DFT results

At the r2SCAN level, Ca2AgIn (P4/mmm) shows a formation energy of -0.4 eV per atom.

According to PBEsol, BeAgAuGeS4 (I-4) (remark: without LO-TO splitting) has a highest zone-center phonon of 554 cm⁻¹.

According to PBEsol, Sn2Ge3C (Cm, monoclinic) has a bulk modulus of 75 GPa.

At the HSE06 level, PtB (P63/mmc, hexagonal) shows a density of states within about 0.2 eV of the Fermi level of 0.305 states/eV per atom and a mean Fermi velocity of 8.063 10⁵ m/s.

At the OFR2 level, SrHfAu2 (P4/mmm, tetragonal) shows a volume of 22 Å³ per atom.

At the SOGGA level, FeNi4 (Immm) shows a volume of 10 Å³ per atom.

At the optB88-vdW level, HfZrSe2Te2 (Cm, monoclinic) (-1.5% equibiaxial strain in (100)) shows a density of states within about 0.2 eV of the Fermi level of 0.209 states/eV per atom.

At the r²SCAN+rVV10 level, W2Ti3C5 (P-6m2, hexagonal) shows a magnetic moment of 0.1 μB per atom.

According to PBEsol, Ga2AlBP4 (I-42m, tetragonal) has a computed band gap of 1.0 eV.

According to HSE06, Mg7ZnSn4 (P-43m, cubic) has a bulk modulus of 45 GPa.

At the r2SCAN level, Pb2AuI7 (P-1, triclinic) (remark: doubtful) shows a mean electronic relative permittivity of 6.902 and a long-wavelength refractive index (mean over directions) of 2.627.

At the r2SCAN level, LaCu2InO4 (P-3m1, trigonal) (remark: without LO-TO splitting) shows a highest zone-center phonon of 709 cm⁻¹.